Simulation summary

NiCoS₂ in P-4m2, no. 115
functional: rVV10
density of states within about 0.4 eV of the Fermi level: 1.012 states/eV per atom
largest spin moment on one atom: 1.315 μB

ScPd₆Sb in P4/mmm, no. 123
functional: PBEsol
bulk modulus: 175 GPa